Calculated properties

methylated a-SiO2 (SiOCH model) with 2.8 Si-CH3 and 1.4 OH per nm², inhibitor layer of HCOOH (bound by HCOOH + OH* → CHO2* + H2O), 0.7 molecules per nm² in a 1.45 nm² surface cell by r2SCAN+rVV10 (remark: one patch of a glass that a learned potential made; the slab may have a lower form) => mean O-Si bond length to the surface 1.67 Å, mean net Bader charge of the largest adsorbed fragment per molecule -0.85 e, dipole moment change per cell with respect to the uninhibited surface (positive end outward = positive) 0.17 e Å